With Tersoff (force field), we obtain for GeSi2 in C2/m, #12 (uniaxial strain ε = +2.4% along [100]) a total energy per atom referenced to zero strain of 5.882 meV atom⁻¹ and a uniaxial stress (+ tensile, − compressive) of 3.772 GPa.

With r²SCAN, we obtain for ScNi in Pm-3m, #221 (-1.5% biaxial strain parallel to (001)) (remark: doubtful) a total energy per atom referenced to zero strain of 5.001 meV atom⁻¹.

With PBEsol, we obtain for Cs3BrI2 in I4/mmm, #139 (-0.75% biaxial strain parallel to (001)) a total energy per atom referenced to zero strain of 0.583 meV atom⁻¹ and an avg. in-plane stress (+ = tension) of -0.222 GPa.

Calculations on SnHf3O8 in Amm2, #38 (+2.4% biaxial strain parallel to (001)) with LDA yield a total energy per atom referenced to zero strain of 21.59 meV atom⁻¹ and an avg. in-plane stress (+ = tension) of 13.38 GPa.

Calculations on SnSi2O6 in C222 (-0.8% biaxial strain in the (001) plane) with rigid-ion Morse (force field) yield a total energy per atom referenced to zero strain of 0.644 meV atom⁻¹ and an avg. in-plane stress (+ = tension) of -0.771 GPa.

With GFN1-xTB (tight binding), we obtain for CSi3 in P3m1, #156 (+2.4% biaxial strain parallel to (0001)) a total energy per atom referenced to zero strain of 11.62 meV atom⁻¹ and an avg. in-plane stress (+ = tension) of 4.836 GPa.

Calculations on hexagonal BN (uniaxial strain ε = -3% along [11-20]) with GFN1-xTB (tight binding) yield a total energy per atom referenced to zero strain of 21.04 meV atom⁻¹ and a uniaxial stress (+ tensile, − compressive) of -24.74 GPa.

With PET-OMat-S (machine-learned potential), we obtain for Ti2ZrBa3O9 in Pmm2, #25 (uniaxial strain ε = -2.4% along [010]) a total energy per atom referenced to zero strain of 5.500 meV atom⁻¹ and a uniaxial stress (+ tensile, − compressive) of -5.099 GPa.